With r²SCAN on HSE06 geometries, we obtain for Al on Zr's site next to Ta on Hf's site in HfZrO4 in Pc (polar orthorhombic phase, Hf and Zr in alternate (001) planes, charge +1, spin 1/2, about C1 symmetry, nucleus: Zr with 7 O at 2.04 to 2.30 Å, 3.67 Å from the atom with the most spin) (remark: hardly checked against measurements for such a metal; a lower, rearranged state exists; the isotropic part lacks core polarization; in a test radical the isotropic part was over 25% off the all-electron value) a b(⁹¹Zr) (axial hf coupling, A∥ = a + 2b) of 0.17 MHz.